DFT results

r²SCAN gives LiMnTe2 in P3m1 a heat of formation of -0.57 eV per atom.
r2SCAN+rVV10, for the best-conducting or the mean polarisation gives cubic ZrSb3 in Im-3m, #229 an energy of the lowest-lying plasmon mode for the most conducting or the mean polarization of 15.77 eV.
r2SCAN+rVV10 predicts that rhombohedral Sn3SrSe4 in R3m, #160 has a cell volume per atom of 28.4 Å³ per atom.
r2SCAN+rVV10 gives trigonal Tb5O4I3Cl4 in P3, #143 a heat of formation of -3.04 eV per atom.